Simulation summary

Within RPBE//rev-vdW-DF2, chd* → cyclo[CH$_2$CHCHCHCHCH]* + H* on Mo(110) with 1.7 C$_6$H$_6$ nm⁻² preadsorbed (1.75 nm² cell, chd: 1,3-cyclohexadiene) is found to have an activation barrier from the adsorbed reactant of 0.30 eV.